Calculated properties

MoS2, sheet, on the lattice of MoSe2 by HSE06 hybrid DFT → theoretical minimum direct energy gap 1.921 eV
ZnSnO2 [No. 99], at 1 GPa by PBE+D3(BJ) → theoretical minimum direct energy gap 1.635 eV